First-principles data

Si(100)-(2×1):Br with one Br per dimer Si atom, one impact of a neutral 25 eV Br atom, impinging normally, impact parameters 0.93 Å (Br, 2.1 Å above the top) and 0.70 Å (Si, at the top), slab 0 K, depth below the host's uppermost atom, negative if above | r²SCAN molecular dynamics (remark: one trajectory, not a mean) | projectile nearest-neighbour distance after 45.9 fs: 1.99 Å | projectile nearest-neighbour distance after 58.8 fs: 2.86 Å | projectile nearest-neighbour distance after 124.1 fs: 2.08 Å | projectile nearest-neighbour distance after 268.8 fs: 2.80 Å | projectile nearest-neighbour distance after 367.8 fs: 3.88 Å | projectile nearest-neighbour distance after 535.8 fs: 4.21 Å